First-principles data

At the DFT-r2SCAN level, decohesion between adjacent (100) planes in hafnium disilicide (HfSi₂) in Cmcm (C49, lattice axes ordered c < a < b, cleavage plane through a shared atomic layer, 1 Hf and 1 Si per cell exposed on one side versus 1 Hf and 3 Si on the other) (remark: r2SCAN probably overstates the clean faces' magnetism; this cut was chosen for its relaxed work, and a flat one may break fewer bonds) shows an energy per unit area to pull the two half-crystals rigidly apart by 0.15 Å of 0.119 J/m^2, an energy per unit area to pull the two half-crystals rigidly apart by 0.3 Å of 0.394 J/m^2, an energy per unit area to pull the two half-crystals rigidly apart by 0.45 Å of 0.759 J/m^2, an energy per unit area to pull the two half-crystals rigidly apart by 0.6 Å of 1.159 J/m^2, an energy per unit area to pull the two half-crystals rigidly apart by 0.8 Å of 1.683 J/m^2 and an energy per unit area to pull the two half-crystals rigidly apart by 1.05 Å of 2.271 J/m^2.
According to DFT-r2SCAN, cleavage fracture along a (0001) sheet of H_i defects in silicon carbide (SiC) in P6₃mc (4H polytype, θ = 6.1 H/nm² (1 per 2 primitive cells of the plane), uncharged cell, 1.89 Å interplanar spacing at the cut, one half Si-terminated and the other C-terminated) (remark: may depend on the slab's thickness) has an energy per unit area to pull the two halves far apart without relaxation of 3.278 J/m^2.
According to DFT-r2SCAN, cleavage on the (100) plane of TiSi in Pnma (FeB-type structure, axes b < c < a, cut between atomic planes 0.96 Å apart, with Ti outermost on both sides) (remark: r2SCAN probably overstates the clean faces' magnetism) has an energy per unit area to pull the two half-crystals rigidly apart by 0.15 Å of 0.127 J/m^2, an energy per unit area to pull the two half-crystals rigidly apart by 0.3 Å of 0.436 J/m^2, an energy per unit area to pull the two half-crystals rigidly apart by 0.45 Å of 0.848 J/m^2, an energy per unit area to pull the two half-crystals rigidly apart by 0.6 Å of 1.305 J/m^2, an energy per unit area to pull the two half-crystals rigidly apart by 0.66 Å of 1.492 J/m^2 and an energy per unit area to pull the two half-crystals rigidly apart by 0.8 Å of 1.927 J/m^2.
At the DFT-r2SCAN level, brittle cleavage along a (111) sheet of P solutes occupying Rh lattice sites in metallic rhodium (Rh) in Fm-3m (Γ_P = 4.0 nm⁻² (1 per 4 primitive 2D cells), cell charge q = 0, cleaved between atomic planes spaced by 2.19 Å) shows an energy per unit area to pull the two halves far apart without relaxation of 3.912 J/m^2.
At the DFT-PBEsol level, decohesion between adjacent (10-11) planes in cobalt (Co) in P6₃/mmc (bulk interplanar distance at the cut d = 1.56 Å) shows an energy per unit area to pull the two half-crystals rigidly apart by 1.05 Å of 3.298 J/m^2, an energy per unit area to pull the two half-crystals rigidly apart by 1.4 Å of 4.199 J/m^2, an energy per unit area to pull the two half-crystals rigidly apart by 1.9 Å of 5.007 J/m^2, an energy per unit area to pull the two half-crystals rigidly apart by 2.6 Å of 5.530 J/m^2, an energy per unit area to pull the two half-crystals rigidly apart by 3.6 Å of 5.744 J/m^2 and an energy per unit area to pull the two halves far apart without relaxation of 5.783 J/m^2.
At the DFT-r2SCAN level, cleavage on the (010) plane of Si2N2O in Cmc21 (sinoite structure, axes c < b < a, cut between atomic planes 1.37 Å apart, with N outermost on both sides) shows an energy per unit area to pull the two half-crystals rigidly apart by 0.15 Å of 0.265 J/m^2, an energy per unit area to pull the two half-crystals rigidly apart by 0.3 Å of 0.866 J/m^2, an energy per unit area to pull the two half-crystals rigidly apart by 0.45 Å of 1.603 J/m^2, an energy per unit area to pull the two half-crystals rigidly apart by 0.6 Å of 2.360 J/m^2, an energy per unit area to pull the two half-crystals rigidly apart by 0.8 Å of 3.297 J/m^2 and an energy per unit area to pull the two half-crystals rigidly apart by 1.05 Å of 4.264 J/m^2.
According to DFT-r2SCAN, brittle cleavage along a (100) sheet of Ru solutes occupying Ti lattice sites in titanium mononitride (TiN) in Fm-3m (2.79 Ru/nm² (1 per 4 in-plane primitive cells), charge-neutral cell, cleaved between planes 2.12 Å apart, Ti and N in the outermost layer of both faces) has an energy per unit area to pull the two half-crystals rigidly apart by 0.25 Å of 0.458 J/m^2, an energy per unit area to pull the two half-crystals rigidly apart by 0.37 Å of 0.819 J/m^2, an energy per unit area to pull the two half-crystals rigidly apart by 0.45 Å of 1.064 J/m^2, an energy per unit area to pull the two half-crystals rigidly apart by 0.65 Å of 1.619 J/m^2, an energy per unit area to pull the two half-crystals rigidly apart by 0.9 Å of 2.124 J/m^2 and an energy per unit area to pull the two half-crystals rigidly apart by 1.4 Å of 2.692 J/m^2.